Relaxed structures from a DFT study of Si on Hf's site next to a vacancy of O in HfSiO4 (I41/amd)

They can include metastable forms, forms that only their symmetry keeps from distorting, and reference structures, such as a clean host or a free molecule. Many lattices were held, and may come from another functional. Learned potentials proposed many of the starting structures, and made any amorphous part.

A supercell with the defect (15 Hf, 63 O and 17 Si atoms, charge -2), relaxed in r2SCAN:
95
Lattice="-6.5812 -6.5812 -5.9708 -6.5812 6.5812 5.9708 -6.5812 6.5812 -5.9708" pbc="T T T"
O -13.189 0.261 -10.592
Si -13.168 1.576 -9.702
O -14.377 1.663 -8.603
O -11.944 1.677 -8.627
Hf -9.87 1.659 -8.213
O -9.89 -2.835 -7.808
O -9.883 -0.419 -7.788
O -16.461 3.725 -7.775
O -9.876 3.74 -7.783
O -13.165 3.722 -7.137
Si -9.883 -1.635 -6.714
Hf -13.165 1.638 -6.717
Si -16.458 4.953 -6.717
Si -9.868 4.962 -6.716
O -8.661 1.643 -6.327
O -11.082 1.654 -6.301
O -11.098 -1.639 -5.638
O -8.674 -1.644 -5.633
O -17.67 4.967 -5.643
O -15.242 4.952 -5.641
O -11.082 4.956 -5.636
O -8.653 4.967 -5.647
Hf -6.583 4.913 -5.255
Hf -6.596 -1.658 -5.207
Si -9.861 1.655 -5.225
Hf -13.163 4.919 -5.23
O -13.185 0.433 -4.851
O -13.178 2.863 -4.862
O -6.655 -3.773 -4.809
O -6.594 0.411 -4.796
O -6.592 2.834 -4.815
O -13.115 6.986 -4.794
O -9.815 0.42 -4.184
O -9.802 2.896 -4.194
O -9.826 7.031 -4.165
O -16.455 7.026 -4.135
Hf -9.912 -1.615 -3.72
Si -13.165 1.65 -3.75
Si -6.603 1.634 -3.72
Hf -9.855 4.932 -3.729
Hf -16.477 4.951 -3.733
Si -13.144 8.209 -3.728
O -7.8 -1.656 -3.314
O -5.365 -1.669 -3.322
O -14.388 4.926 -3.32
O -11.954 4.88 -3.291
O -7.813 4.856 -3.288
O -5.356 4.864 -3.291
O -14.496 1.701 -2.862
O -11.823 1.68 -2.905
O -5.369 1.644 -2.661
O -14.372 8.186 -2.667
O -11.932 8.183 -2.654
O -7.804 1.642 -2.635
Hf -3.268 1.673 -2.267
Si -6.58 -1.653 -2.245
Hf -9.946 1.662 -2.208
Si -13.186 4.908 -2.229
Si -6.585 4.91 -2.234
Hf -9.868 8.238 -2.233
O -9.852 -0.43 -1.834
O -3.284 -0.405 -1.821
O -9.846 3.745 -1.84
O -9.877 6.161 -1.821
O -6.565 -0.441 -1.168
O -13.156 6.133 -1.165
O -6.584 6.149 -1.187
O -13.157 10.235 -1.205
O -13.285 3.726 -1.107
O -6.574 3.72 -1.127
Hf -13.167 8.226 -0.754
Hf -6.561 1.644 -0.748
Si -9.879 4.938 -0.747
Si -13.408 1.913 -0.616
O -10.941 1.723 -0.374
O -4.5 1.636 -0.324
O -2.1 1.831 -0.35
O -11.095 8.217 -0.345
O -8.673 8.233 -0.327
O -8.536 1.628 -0.25
O -11.101 4.911 0.32
O -8.666 4.943 0.335
Si -9.813 1.663 0.745
Si -9.893 8.231 0.742
Si -3.292 1.687 0.751
Hf -6.585 4.936 0.802
O -6.539 2.852 1.186
O -9.932 7.004 1.798
O -9.945 9.465 1.789
O -9.827 2.867 1.851
O -3.32 2.878 1.851
Hf -9.836 4.942 2.246
O -7.788 4.941 2.667
O -5.381 4.959 2.67
Si -6.585 5.085 3.878

A supercell with the defect (15 Hf, 63 O and 17 Si atoms, charge -2), relaxed in HSE06:
95
Lattice="-6.5812 -6.5812 -5.9708 -6.5812 6.5812 5.9708 -6.5812 6.5812 -5.9708" pbc="T T T"
O -13.191 0.265 -10.599
Si -13.169 1.575 -9.701
O -14.376 1.66 -8.602
O -11.948 1.672 -8.626
Hf -9.87 1.657 -8.213
O -9.888 -2.835 -7.81
O -9.883 -0.423 -7.791
O -16.462 3.727 -7.778
O -9.875 3.741 -7.786
O -13.164 3.725 -7.136
Si -9.883 -1.637 -6.714
Hf -13.165 1.638 -6.717
Si -16.46 4.952 -6.718
Si -9.867 4.959 -6.716
O -8.664 1.642 -6.328
O -11.08 1.653 -6.305
O -11.095 -1.642 -5.636
O -8.677 -1.643 -5.631
O -17.67 4.965 -5.641
O -15.246 4.951 -5.64
O -11.079 4.953 -5.635
O -8.655 4.965 -5.646
Hf -6.584 4.917 -5.253
Hf -6.597 -1.654 -5.208
Si -9.862 1.654 -5.225
Hf -13.163 4.92 -5.23
O -13.184 0.436 -4.855
O -13.178 2.862 -4.864
O -6.653 -3.775 -4.81
O -6.594 0.416 -4.799
O -6.591 2.834 -4.814
O -13.118 6.988 -4.794
O -9.819 0.422 -4.183
O -9.805 2.894 -4.193
O -9.832 7.031 -4.161
O -16.451 7.026 -4.133
Si -13.164 1.65 -3.751
Hf -9.914 -1.616 -3.721
Si -6.601 1.635 -3.72
Hf -16.477 4.949 -3.733
Hf -9.855 4.93 -3.729
Si -13.145 8.21 -3.729
O -7.798 -1.654 -3.317
O -5.368 -1.667 -3.324
O -14.386 4.927 -3.321
O -11.958 4.883 -3.293
O -7.812 4.861 -3.289
O -5.359 4.869 -3.293
O -14.491 1.696 -2.859
O -11.824 1.68 -2.903
O -5.369 1.643 -2.66
O -14.37 8.19 -2.665
O -11.936 8.187 -2.652
O -7.8 1.641 -2.635
Hf -3.261 1.67 -2.266
Si -6.58 -1.652 -2.246
Hf -9.951 1.66 -2.209
Si -13.186 4.913 -2.229
Si -6.585 4.912 -2.233
Hf -9.869 8.236 -2.233
O -9.857 -0.433 -1.836
O -3.284 -0.411 -1.824
O -9.85 3.746 -1.841
O -9.878 6.157 -1.822
O -6.566 -0.444 -1.165
O -13.158 6.136 -1.164
O -6.585 6.148 -1.184
O -13.159 10.238 -1.2
O -13.28 3.737 -1.102
O -6.574 3.722 -1.128
Hf -13.167 8.231 -0.754
Hf -6.561 1.645 -0.749
Si -9.88 4.937 -0.747
Si -13.398 1.914 -0.609
O -10.932 1.715 -0.375
O -8.534 1.629 -0.25
O -4.5 1.635 -0.325
O -2.105 1.818 -0.349
O -11.092 8.218 -0.346
O -8.676 8.233 -0.331
O -11.098 4.914 0.322
O -8.669 4.939 0.336
Si -9.808 1.661 0.745
Si -9.891 8.23 0.743
Si -3.295 1.684 0.752
Hf -6.585 4.936 0.804
O -6.54 2.849 1.183
O -9.927 7.006 1.8
O -9.941 9.461 1.792
O -9.828 2.863 1.852
O -3.319 2.874 1.852
Hf -9.835 4.941 2.246
O -7.785 4.941 2.663
O -5.385 4.959 2.667
Si -6.586 5.082 3.876

A supercell with the defect (15 Hf, 63 O and 17 Si atoms, charge -2), relaxed in PBEsol:
95
Lattice="-6.5812 -6.5812 -5.9708 -6.5812 6.5812 5.9708 -6.5812 6.5812 -5.9708" pbc="T T T"
O -13.185 0.276 -10.639
Si -13.167 1.579 -9.706
O -14.38 1.653 -8.6
O -11.944 1.659 -8.614
Hf -9.873 1.657 -8.212
O -9.892 -2.839 -7.816
O -9.879 -0.418 -7.799
O -16.461 3.724 -7.787
O -9.874 3.732 -7.791
O -13.164 3.719 -7.129
Si -9.88 -1.638 -6.713
Hf -13.164 1.638 -6.718
Si -16.462 4.953 -6.717
Si -9.866 4.956 -6.716
O -8.657 1.643 -6.331
O -11.083 1.654 -6.308
O -11.098 -1.64 -5.627
O -8.668 -1.647 -5.626
O -17.676 4.967 -5.632
O -15.243 4.95 -5.631
O -11.084 4.951 -5.628
O -8.649 4.966 -5.636
Hf -6.591 -1.669 -5.213
Si -9.86 1.654 -5.222
Hf -13.163 4.921 -5.23
Hf -6.583 4.904 -5.238
O -13.179 0.435 -4.857
O -13.174 2.868 -4.866
O -6.626 -3.756 -4.801
O -6.589 0.407 -4.81
O -6.587 2.834 -4.816
O -13.136 6.99 -4.804
O -9.816 0.42 -4.168
O -9.8 2.896 -4.177
O -16.463 7.023 -4.133
O -9.837 7.025 -4.149
Hf -9.912 -1.622 -3.72
Si -6.593 1.625 -3.719
Si -13.162 1.652 -3.747
Hf -16.471 4.949 -3.732
Hf -9.858 4.937 -3.729
Si -13.153 8.215 -3.727
O -7.805 -1.653 -3.322
O -5.359 -1.66 -3.327
O -14.386 4.924 -3.327
O -11.949 4.894 -3.309
O -7.811 4.867 -3.299
O -5.356 4.873 -3.301
O -11.823 1.686 -2.878
O -14.488 1.698 -2.84
O -14.379 8.196 -2.653
O -7.802 1.637 -2.628
O -5.363 1.638 -2.645
O -11.936 8.195 -2.646
Hf -3.26 1.668 -2.252
Si -6.581 -1.651 -2.246
Hf -9.93 1.662 -2.214
Si -13.176 4.913 -2.229
Si -6.584 4.912 -2.229
Hf -9.868 8.237 -2.236
O -9.86 -0.425 -1.839
O -3.287 -0.411 -1.832
O -9.845 3.743 -1.847
O -9.875 6.163 -1.829
O -6.571 -0.44 -1.153
O -13.157 6.145 -1.161
O -6.584 6.15 -1.169
O -13.16 10.258 -1.186
O -13.237 3.726 -1.104
O -6.576 3.716 -1.12
Hf -13.166 8.234 -0.753
Hf -6.569 1.643 -0.745
Si -9.874 4.94 -0.744
Si -13.318 1.852 -0.643
O -10.986 1.726 -0.383
O -2.105 1.785 -0.369
O -11.094 8.221 -0.353
O -8.57 1.632 -0.283
O -4.517 1.634 -0.325
O -8.668 8.235 -0.337
O -11.095 4.919 0.335
O -8.657 4.941 0.345
Si -9.84 1.664 0.739
Si -3.29 1.678 0.746
Si -9.889 8.233 0.746
Hf -6.584 4.939 0.807
O -6.557 2.856 1.173
O -9.924 7.004 1.81
O -9.941 9.469 1.802
O -9.839 2.868 1.856
O -3.314 2.875 1.856
Hf -9.835 4.944 2.247
O -7.788 4.948 2.664
O -5.38 4.961 2.666
Si -6.585 5.117 3.885

A supercell with the defect (15 Hf, 63 O and 17 Si atoms, charge -2), relaxed in RPBE:
95
Lattice="-6.5812 -6.5812 -5.9708 -6.5812 6.5812 5.9708 -6.5812 6.5812 -5.9708" pbc="T T T"
O -13.184 0.284 -10.653
Si -13.166 1.58 -9.714
O -14.382 1.653 -8.615
O -11.941 1.658 -8.629
Hf -9.873 1.657 -8.213
O -9.894 -2.843 -7.803
O -9.882 -0.414 -7.788
O -16.46 3.721 -7.778
O -9.874 3.728 -7.78
O -13.162 3.715 -7.138
Si -9.882 -1.637 -6.711
Hf -13.164 1.638 -6.719
Si -16.457 4.953 -6.718
Si -9.869 4.958 -6.716
O -8.655 1.643 -6.322
O -11.088 1.655 -6.297
O -8.646 4.973 -5.651
O -11.102 -1.638 -5.632
O -8.664 -1.648 -5.637
O -15.237 4.949 -5.64
O -17.678 4.974 -5.648
O -11.088 4.952 -5.636
Hf -6.582 4.91 -5.256
Hf -6.589 -1.679 -5.219
Si -9.86 1.655 -5.222
Hf -13.162 4.922 -5.228
O -13.175 2.871 -4.851
O -6.62 -3.758 -4.802
O -13.179 0.435 -4.847
O -6.589 0.401 -4.8
O -6.589 2.838 -4.811
O -13.136 6.989 -4.797
O -9.813 0.418 -4.176
O -9.801 2.9 -4.186
O -9.835 7.021 -4.158
O -16.465 7.02 -4.143
Hf -9.91 -1.62 -3.718
Si -6.595 1.626 -3.721
Si -13.162 1.652 -3.742
Hf -9.857 4.938 -3.728
Hf -16.471 4.951 -3.731
Si -13.153 8.215 -3.727
O -7.807 -1.66 -3.314
O -5.355 -1.665 -3.318
O -14.389 4.923 -3.315
O -11.944 4.892 -3.299
O -7.813 4.872 -3.292
O -5.352 4.877 -3.294
O -11.828 1.678 -2.873
O -14.485 1.688 -2.837
O -5.362 1.641 -2.655
O -14.383 8.191 -2.663
O -11.931 8.189 -2.657
O -7.807 1.64 -2.638
Si -6.58 -1.652 -2.248
Hf -9.934 1.663 -2.209
Hf -3.26 1.668 -2.249
Si -13.175 4.901 -2.226
Si -6.583 4.914 -2.232
Hf -9.867 8.238 -2.238
O -9.849 -0.419 -1.829
O -3.296 -0.406 -1.822
O -9.841 3.739 -1.834
O -9.872 6.167 -1.817
O -6.572 -0.435 -1.166
O -13.156 6.139 -1.168
O -6.583 6.154 -1.179
O -13.159 10.256 -1.202
O -13.23 3.701 -1.121
O -6.576 3.715 -1.129
Hf -13.166 8.232 -0.753
Hf -6.571 1.646 -0.747
Si -9.871 4.941 -0.742
Si -13.314 1.816 -0.649
O -11.007 1.72 -0.369
O -2.09 1.77 -0.357
O -8.576 1.636 -0.276
O -4.516 1.638 -0.316
O -11.097 8.222 -0.344
O -8.664 8.236 -0.328
O -11.095 4.917 0.325
O -8.651 4.944 0.339
Si -9.849 1.665 0.738
Si -3.284 1.676 0.745
Si -9.889 8.234 0.745
Hf -6.583 4.944 0.814
O -6.559 2.865 1.19
O -9.838 2.873 1.846
O -3.314 2.879 1.844
O -9.927 7.002 1.8
O -9.939 9.474 1.792
Hf -9.835 4.946 2.25
O -7.79 4.97 2.687
O -5.376 4.984 2.689
Si -6.584 5.134 3.901
